TaAs (space group Fm-3m) by optB88-vdW → mean atomic volume 18.5 Å3/atom